We ran RPBE on r2SCAN geometries on the recoil ejection of HfF from the surface of initially bare amorphous HfO2, then modified (O replaced by 2 F: 7.5 per nm²) (kick along the outward normal to the group HfF as a whole, which has 6 Hf-F bonds to the surface and whose Hf lies 1.82 Å below the highest atom, 1.19 nm² cell at 0 K) (remark: not checked against measurements; a learned potential made the glass) and found that its unrelaxed removal energy of neutral HfF (all atoms fixed) is 19.75 eV.